compound & symmetry & system & method & lattice contribution to the thermal conductivity along a within one grain of size 100 nm [W/m-K] & κL along b in a single 100 nm grain [W/m-K] & c-axis lattice thermal conductivity of a single 100 nm grain [W/m-K] \\
\hline
NaFeO2 & P41212 & at 300 K & r2SCAN+U & 2.4 & 2.4 & 3.7 \\